Within r²SCAN, Zn solute at the Σ5(210)[001] STGB in bcc Mo (substituting for Mo 2.4 Å from the boundary plane, one solute atom per 0.89 nm²) (remark: this method missed its lab check) is found to have an energy change on moving the solute from a substitutional site in bulk Mo to the segregation site of -0.40 eV.
Within transition-state theory with Eckart tunneling on r2SCAN-D4//ωB97X-D3(BJ), the gas-phase reaction Si(CH3)3(N(CH3)2) + Si(OH)3(Si(OH)3) → Si(CH3)3(Si(OH)3) + Si(OH)3(N(CH3)2) (second reactant: a molecular model of an oxygen vacancy, which is an Si-Si bond; surface modeled: silica) (remark: not checked against measurements; part of the path wasn't followed, so the barrier may be higher) is found to have a log10 of the bimolecular rate constant in cm³/(molecule·s) at 100 °C (high-pressure limit) of -34.0, a log10 of the bimolecular rate constant in cm³/(molecule·s) at 200 °C (high-pressure limit) of -30.7, a log10 of the bimolecular rate constant in cm³/(molecule·s) at 300 °C (high-pressure limit) of -28.5 and a log10 of the bimolecular rate constant in cm³/(molecule·s) at 400 °C (high-pressure limit) of -27.0.
Within r2SCAN-D4//ωB97X-D3(BJ), gaseous SnMe3(OiPr) (name: isopropoxotrimethyltin) (remark: not checked against measurements; the ion is at best metastable) is found to have an adiabatic EA of -0.12 eV and a vertical electron detachment energy of the anion of 1.37 eV.
Within r2SCAN + T-matrix and Boltzmann transport, Sn on C's site in 4H-SiC (space group P63mc) (4H polytype, hexagonal (h) C site, charge +1, 1 unpaired electron, no free-carrier scattering, 1e20 defects/cm³, averaged over directions) (remark: this method missed its lab check on dopants that give free carriers; the defect's scattering is probably a little low; leaves out scattering by the defect's spin or reorientation; rough, as its electronic state depends on the k-points) is found to have a phonon thermal conductivity at 300 K with mean free paths limited to 20 nm by boundary scattering of 22.1 W m-1 K-1, a phonon thermal conductivity at 300 K with mean free paths limited to 100 nm by boundary scattering of 41.4 W m-1 K-1 and a phonon thermal conductivity at 300 K with mean free paths limited to 1000 nm by boundary scattering of 61.8 W m-1 K-1.